According to RPBE, MnBi (space group P6₃/mmc) (spins alternating (10-10) planes) has an average DOS within approximately ±0.4 eV of the Fermi level of 0.762 states/eV per atom and a largest local magnetic moment (spin contribution) of 3.425 μ_B. In experiments on MnBi (low-temperature phase, NiAs type, P63/mmc), the ordered moment is 4 μB (for Mn, 10 K, neutron diffraction). According to DFT (LDA), HfCrSb2 (space group P-3m1) (+1% biaxial strain in the (0001) plane) has an average DOS within approximately ±0.4 eV of the Fermi level of 0.582 states/eV per atom, a largest local magnetic moment (spin contribution) of 2.793 μ_B, a strain energy per atom of 1.238 meV per atom and a mean in-plane normal stress in the tension-positive convention of 0.854 GPa. According to PBE+D3(BJ), TaPt₄S₁₀ (space group C2/m) (-1% biaxial strain in the (100) plane) (remark: doubtful) has an average DOS within approximately ±0.4 eV of the Fermi level of 0.260 states/eV per atom. According to rSCAN, Ta₂TiCo₉ (space group P3̄m1) has an average DOS within approximately ±0.4 eV of the Fermi level of 0.962 states/eV per atom. According to DFT-PBE, Mo₃P (space group I4̄2m) has an average DOS within approximately ±0.4 eV of the Fermi level of 0.702 states/eV per atom. According to DFT (LDA), Hf₄SSe₅Te₂ (space group Pm) (on the lattice of Mo4SSe5Te2) has an average DOS within approximately ±0.4 eV of the Fermi level of 0.604 states/eV per atom. According to TPSS, Al₂Ir (space group I4/mcm) (on the lattice of Al2Cu) has an average DOS within approximately ±0.4 eV of the Fermi level of 0.631 states/eV per atom, a spin polarisation near the Fermi level of -4.03 % and a largest local magnetic moment (spin contribution) of 0.252 μ_B. At the DFT-PBEsol level, Ti₃AlC₂ MAX phase (+3% uniaxial strain along [0001]) shows an average DOS within approximately ±0.4 eV of the Fermi level of 0.343 states/eV per atom, a strain energy per atom of 9.441 meV per atom and a σ_uniaxial (tensile > 0) of 8.110 GPa. According to DFT (LDA), Pb3P2As4I4 (space group P3m1) (remark: doubtful) has an average DOS within approximately ±0.4 eV of the Fermi level of 0.549 states/eV per atom. At the DFT-PBE level, TiTaW₂Co₁₂ (space group Amm2) (+0.75% biaxial strain in the (001) plane) shows an average DOS within approximately ±0.4 eV of the Fermi level of 0.946 states/eV per atom. At the DFT (LDA) level, NbMo2N3 (space group P-3m1) shows an average DOS within approximately ±0.4 eV of the Fermi level of 0.441 states/eV per atom. According to DFT-r2SCAN, CrN (space group I4/mmm) (at 10 GPa) (remark: doubtful) has an average DOS within approximately ±0.4 eV of the Fermi level of 0.121 states/eV per atom. According to DFT-r2SCAN, ZrTi₅N₆ (space group C2/m) has an average DOS within approximately ±0.4 eV of the Fermi level of 0.389 states/eV per atom. According to DFT-PBEsol, V5B2Si (space group I4/mcm) (+1.6% biaxial strain in the (100) plane, other dimensions held) has an average DOS within approximately ±0.4 eV of the Fermi level of 0.486 states/eV per atom, a strain energy per atom of 9.928 meV per atom and a mean in-plane normal stress in the tension-positive convention of 8.755 GPa. According to DFT-PBEsol, WSnS₄ (space group Imma) (+0.5% uniaxial strain along [010]) has an average DOS within approximately ±0.4 eV of the Fermi level of 0.390 states/eV per atom, a strain energy per atom of 0.080 meV per atom and a σ_uniaxial (tensile > 0) of 0.171 GPa. According to DFT-PBEsol, Ti₃O (space group P312) (+2% biaxial strain in the (0001) plane, other dimensions held) has an average DOS within approximately ±0.4 eV of the Fermi level of 0.673 states/eV per atom, a strain energy per atom of 12.21 meV per atom and a mean in-plane normal stress in the tension-positive convention of 7.090 GPa. At the DFT-r2SCAN level, In4Ga2As3Sb3 (space group Amm2) shows an average DOS within approximately ±0.4 eV of the Fermi level of 0.272 states/eV per atom. According to DFT-PBE, Hg-1223 (HgBa₂Ca₂Cu₃O₈) (-0.75% biaxial strain in the (100) plane) has an average DOS within approximately ±0.4 eV of the Fermi level of 0.147 states/eV per atom. According to DFT-PBEsol, AgCo₂CuAl₂ (space group P4̄m2) (on the lattice of IrCo2CuAl2) has an average DOS within approximately ±0.4 eV of the Fermi level of 0.978 states/eV per atom, a spin polarisation near the Fermi level of -58.71 % and a largest local magnetic moment (spin contribution) of 1.591 μ_B. According to DFT (LDA), MgZnPt₆O₈ (space group Pm3̄) (remark: doubtful) has an average DOS within approximately ±0.4 eV of the Fermi level of 0.310 states/eV per atom. According to DFT-r2SCAN, AgTlBi₂O₇ (space group I4̄m2) (at 2.5 GPa) has an average DOS within approximately ±0.4 eV of the Fermi level of 0.278 states/eV per atom. According to DFT-r2SCAN, Li2Mn3GaO8 (space group R-3m) (+2.25% shear strain between [11-20] and [0001]) has an average DOS within approximately ±0.4 eV of the Fermi level of 0.215 states/eV per atom, a spin polarisation near the Fermi level of -64.33 %, a largest local magnetic moment (spin contribution) of 2.566 μ_B, a strain energy per atom of 1.073 meV per atom and a shear stress of 1.551 GPa. At the AM05 level, Al₄HfZrC₅ (space group R3m) shows an average DOS within approximately ±0.4 eV of the Fermi level of 0.165 states/eV per atom. According to DFT-PBEsol, Re₃MoO₁₂ (space group I4mm) (at 6 GPa) (remark: doubtful) has an average DOS within approximately ±0.4 eV of the Fermi level of 0.180 states/eV per atom.